| Compound | Space group | Theory | Electron band mass [m₀] |
|---|---|---|---|
| Cl4 Nb1 O1 Rb1 | C2 | DFT-r2SCAN | 2.60 |